Mg₄Se₃O (space group P4̄3m) by HSE06 -> cell volume per atom 21.7 Å³/atom
Cs₆AgAuO₂ (space group P6̄m2) by PBEsol -> Hill-averaged shear modulus GH 3.36 GPa, E_Hill 8.99 GPa, highest zone-center phonon frequency of the computed cell 317.1 cm⁻¹, mixing energy relative to Cs₃AuO and Cs₃AgO in the P63/mmc structure 1.223 meV atom⁻¹, Hill-averaged Poisson ratio 0.338
PtIrAl₂ (space group I4̄m2) by HSE06 (remark: doubtful: it includes the strain energy of another functional's geometry) -> E_form -0.90 eV/atom
Ti₂In₂N (space group R3̄m) by PBEsol -> E_form -0.93 eV/atom
SrRuIrS₆ (space group P312) by PBEsol -> cell volume per atom 19.2 Å³/atom
Ti₃MoNi₂ (space group P4/mmm) by SOGGA -> cell volume per atom 13.8 Å³/atom
FrInO₂ (space group I4̄2d) by PBEsol -> lowest optical phonon frequency at Γ (imaginary shown as negative) 57.15 cm⁻¹
FeRh₂In (space group R3̄m), +2% equibiaxial strain in (0001) by PBEsol (remark: not the ground state) -> net spin moment 0.00 Bohr magnetons per atom
HfPt5Al (space group P4/mmm) by rSCAN (remark: doubtful: it includes the strain energy of another functional's geometry) -> E_form -1.02 eV/atom
MnFe₂ZnN (space group P4/mmm) by PBEsol -> transverse elastic wave velocity in the polycrystal 3.847 km s⁻¹, elastic-constant Debye temperature TD 588.7 K
MnN (space group P-62m) by HSE06 (remark: doubtful) -> lowest optical phonon frequency at Γ (imaginary shown as negative) -312.7 cm⁻¹
BaPd3Au2 (space group P6/mmm) by PET-OMat-S (machine-learned potential) (remark: without LO-TO splitting) -> highest Γ-point phonon frequency 190 cm⁻¹
A15 Ta₃Sn, uniaxially strained by -1.5% along [111], zero transverse strain by PET-OMAD-S (machine-learned potential) -> strain energy per atom 2.981 meV atom⁻¹, σ (uniaxial, tension positive) -3.640 GPa
LaLiSTe (space group R3̄m) by PBEsol (remark: without LO-TO splitting) -> highest Γ-point phonon frequency 307 cm⁻¹
Pb₂CdSeSTe (space group Cm) by r2SCAN -> E_form -0.59 eV/atom
FrKI₂ (space group R3̄m), -3% equibiaxial strain in (0001) by HSE06+BSE -> index of refraction at 589 nm (excitons included) 1.955